Calculated properties

compound	theory	remark	result
amorphous La$_{0.48}$Ti$_{0.31}$Nb$_{0.21}$O$_{1.865}$	r2SCAN with HSE06's shift	a learned potential made the glass	computed E$_{Tauc}$ 4.59 eV; index of refraction (n) for 633 nm light 2.144
amorphous Al62La38 oxide	r²SCAN	a learned potential made the glass	static dielectric constant 14.2
amorphous Hf$_{0.78}$Zr$_{0.12}$Ti$_{0.1}$O$_2$	r2SCAN with HSE06's shift	a learned potential made the glass	computed E$_{Tauc}$ 4.37 eV; index of refraction (n) for 633 nm light 2.134
amorphous SiBaAlO$_x$N$_y$ (Si:Ba:Al = 61:25:14, O:N = 64:36)	r²SCAN	a learned potential made the glass	static dielectric constant 9.26
amorphous In$_{0.58}$Ga$_{0.24}$Mg$_{0.18}$O$_{1.41}$	r²SCAN	a learned potential made the glass	static dielectric constant 14.4
amorphous La$_{0.64}$Al$_{0.24}$Hf$_{0.06}$Sc$_{0.06}$O$_{1.53}$	r²SCAN	a learned potential made the glass	static dielectric constant 21.8
amorphous Al$_{0.71}$Mg$_{0.18}$K$_{0.11}$O$_{1.3}$	r2SCAN with HSE06's shift	a learned potential made the glass	computed E$_{Tauc}$ 5.07 eV; index of refraction (n) for 633 nm light 1.627
amorphous SiAlYO$_x$N$_y$ (Si:Al:Y = 52:30:18, O:N = 78:22)	a learned potential	-	mass density (ρ) 3.201 g/cm3; atomic number density 78.64 atoms/nm³; average cation coordination 4.546
amorphous Al63Ca17Zr12Si8 oxynitride with 40% N	r²SCAN	a learned potential made the glass	static dielectric constant 11.8
amorphous In$_{0.63}$Sn$_{0.27}$Zn$_{0.1}$O$_{1.59}$	r2SCAN+rVV10	a learned potential made the glass	mass density (ρ) 6.702 g/cm3; modulus of elasticity in tension 108 GPa; average cation CN 5.62; bond length (mean) 2.121 angstrom; E$_{form}$ -1.76 eV/atom
amorphous Zr$_{0.93}$Ti$_{0.07}$O$_2$	r2SCAN+rVV10	a learned potential made the glass	mass density (ρ) 5.503 g/cm3; modulus of elasticity in tension 143 GPa; average cation CN 6.62; bond length (mean) 2.126 angstrom; E$_{form}$ -3.64 eV/atom
amorphous HfSiO$_x$N$_y$ (Hf:Si = 71:29, O:N = 77:23)	r²SCAN	a learned potential made the glass	static dielectric constant 16.9
amorphous Bi32Pb31Te37 oxide	r2SCAN+rVV10	a learned potential made the glass	mass density (ρ) 7.231 g/cm3; modulus of elasticity in tension 30.5 GPa; average cation CN 4.58; bond length (mean) 2.249 angstrom; E$_{form}$ -1.23 eV/atom
amorphous Hf58Al29Zr13 oxide	r2SCAN+rVV10	a learned potential made the glass	mass density (ρ) 7.500 g/cm3; modulus of elasticity in tension 141 GPa; average cation CN 5.94; bond length (mean) 2.049 angstrom; E$_{form}$ -3.58 eV/atom
amorphous Si$_{0.6}$Mg$_{0.35}$B$_{0.05}$O$_{1.625}$	r2SCAN+rVV10	a learned potential made the glass	mass density (ρ) 2.534 g/cm3; modulus of elasticity in tension 74.7 GPa; average cation CN 4.19; bond length (mean) 1.770 angstrom; E$_{form}$ -2.94 eV/atom
amorphous Ta$_{0.92}$Si$_{0.08}$O$_{2.46}$	r2SCAN+rVV10	a learned potential made the glass	mass density (ρ) 6.944 g/cm3; modulus of elasticity in tension 82.7 GPa; average cation CN 5.39; bond length (mean) 1.926 angstrom; E$_{form}$ -3.01 eV/atom